First-principles data

Q: What does r²SCAN give for Ir2BeSi [P4/mmm]?
A: The formation energy per atom is -0.62 eV per atom.

Q: What does r2SCAN+U give for CaMn3O4 [Pm-3m]?
A: The formation energy per atom is -2.27 eV per atom.

Q: What does r²SCAN give for Pt5CuGe3 [I-4m2]?
A: The formation energy per atom is -0.34 eV per atom.

Q: What does r²SCAN give for cubic boron arsenide [F4̄3m]?
A: The formation energy per atom is -0.10 eV per atom.

Task: estimate the r²SCAN result for V₂Mo₄N₇ [P6₃mc].
Answer: formation energy per atom -0.73 eV per atom

Q: What does r2SCAN+rVV10 give for EuAg₇ZnIn₇Te₁₂Se₄ [P1]?
A: The formation energy per atom is -0.45 eV per atom.

Task: estimate the r²SCAN result for Ti7Nb2Si2C8 [P-3m1].
Answer: formation energy per atom -0.82 eV per atom

Q: What does r²SCAN give for Hf3In2N2 [R-3m]?
A: The formation energy per atom is -1.11 eV per atom.

Q: What does r²SCAN give for Tl₂TaV₅O₁₆ [Pm]?
A: The formation energy per atom is -2.41 eV per atom.

Task: estimate the r2SCAN+rVV10 result for ZrSnS₃ [Pnma].
Answer: formation energy per atom -1.30 eV per atom

Q: What does r²SCAN give for potassium thorium phosphate [P2₁3]?
A: The formation energy per atom is -3.07 eV per atom.

Task: estimate the r²SCAN result for Rb₄Sr₄BiV₃O₁₆ [P1̄].
Answer: formation energy per atom -2.57 eV per atom

Task: estimate the r2SCAN+rVV10 result for Ba2ZnTeO6 [Fm-3m].
Answer: formation energy per atom -2.29 eV per atom

Task: estimate the r²SCAN result for ZrO2 [Pbca].
Answer: formation energy per atom -3.74 eV per atom
Experiment gives ZrO2 (monoclinic, P21/c) a formation enthalpy of -1100.6 kJ/mol, or -3.8023 eV/atom (298 K).

Q: What does r²SCAN give for TiCoGa₄Ge [P4/mmm]?
A: The formation energy per atom is -0.22 eV per atom.

Task: estimate the optB86b-vdW result for Si31P2Se31S32 [P1].
Answer: formation energy per atom -0.49 eV per atom